First-principles data

compound, symmetry, system, theory, remark, result
CSi, "P6_3mc, hexagonal", "cleavage on the (10-14) plane, 4H structure, cleavage across a 0.16 Å interplanar gap, exposing silicon on one face and carbon on the other", r2SCAN, may depend on the slab's thickness, largest magnetic moment on any atom after complete rigid separation 0.86 Bohr magnetons
α-Al2O3, -, "La_{Al}–V_{O}, net magnetization 0 μB (q = +2), 1 μB (q = +1), metastable geometry for q = +2", HSE06, such energies were too low in their lab check, "classical (Franck-Condon) emission energy for radiative electron capture at charge +2 2.79 eV; vertical photoionization energy for electron emission from charge state +1 5.68 eV; vertical PL energy, valence band hole captured by the defect at q = +1 2.43 eV; E_abs for hole photoemission to the valence band from q = +2 (vertical) 5.32 eV"
α-cristobalite SiO2(101) surface with 4.9 single silanol groups per nm², -, "band of the bend of OH bonded to Si (the highest in wavenumber of 6 such; one mode per cell) at the reacting site before the step Si-O-H* + HfCl4 → Si-O-HfCl3* + HCl (earlier: SiCl4 binds at O-H and loses Cl as HCl, then H2O replaces the grafted group's Cl with OH, releasing HCl (three times)), supercell cross-section 1.6 nm²", r2SCAN+rVV10, such values missed their lab check in r2SCAN+rVV10, harmonic wavenumber 1236 cm^-1
amorphous 2:2:1 indium-gallium-zinc oxide, -, "O atom (neighbours Zn at 1.94 Å (which has 4 O), Zn at 1.97 Å (5 O), In at 2.04 Å (6 O)), non-defective cell, melt-quench realization 8, spectrum broadened by 1 eV, photon energies calibrated using the experimental ZnO peak", r2SCAN with half a core hole, such values missed their lab check; a learned potential made the glass, O K-edge NEXAFS peak position (5th of 5) 546.0 eV
diamond cubic Si, -, "defect pair of substitutional Au and vanadium in an interstitial position, charge 0, spin 1, about C3v symmetry, nucleus: Si with 4 Si at 2.35 to 2.36 Å, 8.22 Å from the atom with the most spin, mean of 3 alike", r2SCAN on HSE06 geometries, the isotropic part lacks core polarization, ²⁹Si isotropic hf coupling (A_xx + A_yy + A_zz)/3 6.14 MHz; ²⁹Si dipolar hyperfine coupling T (A∥ = a_iso + 2T) 1.17 MHz
Hf2Si2O5N2 glass, -, "reaction Hf-O + H2 → Hf-H + H-O of one molecule with one Hf-O bond, at one 2.33 Å bond picked as typical, with the attacked Hf bonded to 5 O and 2 N, and the leaving O to 1 Si and 2 Hf at angles of 87° and 108° to the bond, at the transition state", r2SCAN+rVV10, a learned potential made the glass; the attacked bond doesn't fully break, atoms-in-molecules (AIM) charge on the Hf undergoing attack 2.49 e; net atomic charge of the leaving O from Bader analysis -1.44 e; q_Bader(attacking H of the molecule) -0.49 e; AIM charge on the hydrogen atom being transferred 0.53 e
AlN glass, -, "reaction Al-N + CH3OH → Al-OCH3 + H-N of one molecule with one Al-N bond, single reaction site chosen for low E_product, 1.83 Å bond, first shell of attacked Al: 4 N, of leaving N: 3 Al, θ at N = 116° and 136° relative to the bond", PBE0-D3(BJ) on r2SCAN+rVV10 geometries, the same calculation in r2SCAN+rVV10 missed its lab check on reaction energies; a learned potential made the glass; other bonds change too; the search is unsure in glasses with a metal; the molecule falls apart with no barrier, "Δ_rE relative to the infinitely separated molecule and glass, negative if exoergic 0.68 eV"
"Ti(OH)3–OTi(OH)3 + H2O (aqueous Ti–O cleavage, TiO2 cluster model)", -, "6 extra explicit H2O, pure water, hydrolysis reaction", PBE0-D3(BJ)/SMD//B3LYP-D4, "this method missed its lab check; the metal has fewer neighbors than in many solids, so may react far more easily than its film; the metal may hold too few waters; ωB97M-V's barriers on metals are below measured ones; forms with a further bridge, which can be much lower, were left out", Δ‡G at 25 °C (greatest increase from the reactants or any preceding local minimum) 42.2 kJ/mol; log10 of the pseudo-first-order Eyring rate constant per bond in s⁻¹ at 25 °C in pure water 5.4
wurtzite GaN, "P6_3mc, hexagonal", "As_{N}–B_{Ga}, charge +4, C1 symmetry, local vibrational mode: the 2nd highest of 5 found about its light atoms", r2SCAN, further local modes may be missing, ¹¹B→¹⁰B isotope shift of the harmonic frequency for the defect's B atom 32.4 cm^-1; harmonic ¹⁴N → ¹⁵N isotope shift for an N atom 1.47 Å from the defect B atom -7.0 cm^-1
atomic Si adsorbed on Ni-terminated δ-Ni2Si(100) (axes b < a < c) precovered with 15.3 Si per nm², -, cell cross-section 1.05 nm^2, RPBE//rev-vdW-DF2, the same calculation in rev-vdW-DF2 missed its lab check on clean surfaces; the surface itself rearranges, ΔΔE_ads vs. clean surface (positive = weaker binding) 0.86 eV
a-GaZnO (Ga:Zn = 5:1), -, "Ga atom (bonded to 4 O; 3.17 Å from the defect) at an O vacancy holding one H (charge -1; as H on metal; the missing O was bonded to 3 Ga; nearest metals Ga at 1.9 Å, Ga at 2.0 Å, Ga at 2.5 Å, Ga at 2.9 Å and Zn at 3.0 Å)", LAK on r2SCAN geometries, "such values missed their lab check; a learned potential made the glass; metals trap two of the electrons; includes a lasting rearrangement of the glass; the sign means little, as η is near 1", C_Q (e²qQ/h) of ⁷¹Ga 11.1 MHz
atomic P adsorbate on the Pd(100) slab, -, "1.6 P/nm², most stable site", rev-vdW-DF2, -, maximum atomic displacement d_max in the host 0.24 Å; E_strain(host) 0.44 eV
the reaction CH2NH2* → CH2* + NH2* on Al-terminated Ni2Al3(10-11), -, -, RPBE//rev-vdW-DF2, not checked against measurements, "reaction energy relative to isolated adsorbed species, without coadsorbate interactions -1.17 eV"
a-Al2O3-coated a-In3GaZn2O8, -, "O atom (bonded to 1 Zn at 1.84 Å, 1 Ga at 1.86 Å and 1 In at 2.17 Å; 3.8 Å from the defect's centre; 1.8 Å into the amorphous In3GaZn2O8 from the interface) at an In vacancy with added 2 H (charge -1; 2.0 Å into the amorphous In3GaZn2O8 from the interface) in a stack", PBEsol ΔSCF on HSE06 geometries, atoms' shifts narrowly missed their lab check; one small model of the interface, "O 1s binding energy shift relative to the average inside the defect-free amorphous In3GaZn2O8 -0.61 eV; ΔE_init(O 1s) relative to the mean binding energy inside defect-free a-In3GaZn2O8 -0.95 eV; O 1s final-state shift, referenced to the mean peak position in the interior of the pristine amorphous In3GaZn2O8 0.34 eV"
amorphous In-Ga oxide (In:Ga = 3:1), -, "O atom (bonded to 2 In and 1 Ga; 3.00 Å from the defect) at an O vacancy with one H 2.3 Å away (charge -1; as H on metal; the missing O was bonded to 4 In; the metals nearest to the vacant site are Ga at 1.6 Å, In at 2.2 Å, In at 2.3 Å, In at 2.6 Å and In at 3.7 Å)", r2SCAN, "not checked against measurements; a learned potential made the glass; it may ionize in a larger cell; metals trap two of the electrons, and in HSE06 such forms are almost never as stable as charge +1; without the cell's charged background, about 0.2 eV higher per unit of positive charge; with the core hole its sign may differ", initial-state O 1s core-level shift (CLS) from the mean O binding energy in the defect-free film 0.06 eV; initial-state O 1s core-level shift (CLS) from the same atom's binding energy in the pristine structure -0.03 eV
reactant complex of the gas-phase oxidative addition Rh(hfac)(CO) + H2O → RhH(hfac)(OH)(CO), -, singlet; hfac: hexafluoroacetylacetonate, PBE0-D3(BJ)//ωB97X-D3(BJ), not checked against measurements, relative enthalpy ΔH at 298 K (isolated reactants taken as zero) -109.7 kJ/mol